| Formula | Case | Functional | Remark | Change in adsorption energy relative to the clean surface (positive = weaker binding) [eV] |
|---|---|---|---|---|
| HCOO adsorbed on the (211) face of rhodium already covered with 1.7 cyclopentadienyl ligands per square nanometer | lateral cell area: 1.78 nm² | rev-vdW-DF2 | this method missed its lab check on clean surfaces; the search may have missed a lower arrangement of the layer; the clean surface's cell may differ in width | -0.06 |
| Cu(hfac)(vtms) adsorbed on Al-terminated θ-CuAl2(001) precovered with 5.5 C2H5 per nm² | 1.83 nm² cell, hfac: hexafluoroacetylacetonate, vtms: vinyltrimethylsilane, SiC5H12 | RPBE//rev-vdW-DF2 | the same calculation in rev-vdW-DF2 missed its lab check on clean surfaces; the surface itself rearranges; it may split as it lands; it binds differently on the clean surface | 1.66 |
| IrCp(CO)2 adsorbed on Ir(111) precovered with 7.4 O per nm² | lateral cell area: 1.61 nm² | RPBE//rev-vdW-DF2 | the same calculation in rev-vdW-DF2 missed its lab check on clean surfaces; an adsorbate's ring lies on the surface, and has nearly left its metal; it binds differently on the clean surface | 1.10 |
| ScI3 on the Al/Sc-terminated (111) surface of Al3Sc at an initial CH3 coverage of 8.6 nm⁻² | lateral cell area: 1.16 nm² | RPBE//rev-vdW-DF2 | the same calculation in rev-vdW-DF2 missed its lab check on clean surfaces; it binds differently on the clean surface | 1.73 |
| H2 adsorbed on (321)-oriented Mo precovered with ethylbenzene at 1.8 × 10¹⁴ molecules/cm² | 1.67 nm² cell, PhEt: ethylbenzene | rev-vdW-DF2 | this method missed its lab check on clean surfaces; it may split as it lands; the clean surface's cell may differ in width | 0.12 |